Mg₃V₂O₈ (R3̄m), magnesium-site thulium by r2SCAN with HSE06 band edges -> number of unpaired non-4f electrons (q = +1) 0.00, number of unpaired non-4f electrons (q = 0) 1
corundum-type Ga₂O₃, gallium-site thulium by r2SCAN with HSE06 band edges -> number of unpaired non-4f electrons (q = +1) 1, number of unpaired non-4f electrons (q = 0) 0.00
MgGeTeO6 (P-31c), Tb on Mg's site by r2SCAN with HSE06 band edges (remark: further charges may be stable) -> number of unpaired non-4f electrons (q = +1) 0.00, number of unpaired non-4f electrons (q = 0) 1
MgBeSe2 (I-42d), Er on Mg's site by r2SCAN with HSE06 band edges (remark: further charges may be stable) -> number of unpaired non-4f electrons (q = +1) 0.00, number of unpaired non-4f electrons (q = 0) 1
Rb₄ThMo₄O₁₆ (C2/c), thorium-site holmium by r2SCAN with HSE06 band edges -> number of unpaired non-4f electrons (q = +1) 0.00, number of unpaired non-4f electrons (q = 0) 1, number of unpaired non-4f electrons (q = -1) 0.00
double perovskite Ca₂MgWO₆, calcium-site gadolinium by r2SCAN with HSE06 band edges (remark: further charges may be stable; Its formation energy is below zero at every Fermi level, so either the crystal takes up this defect in bulk, or a competing phase that would limit it isn't listed, or that is only the error of Gd's chemical potential) -> number of unpaired non-4f electrons (q = +1) 0.00, number of unpaired non-4f electrons (q = 0) 1
Mg₂GeO₄ (Fd3̄m), magnesium-site gadolinium by r2SCAN with HSE06 band edges (remark: further charges may be stable) -> number of unpaired non-4f electrons (q = +1) 0.00, number of unpaired non-4f electrons (q = 0) 1
Cs3Tb2DyS6 (C2/m), Tb on Cs's site, site 4g at 0 0.33 0 by r2SCAN+rVV10 with HSE06 band edges (remark: further charges may be stable) -> number of unpaired non-4f electrons (q = +2) 0.00, number of unpaired non-4f electrons (q = +1) 1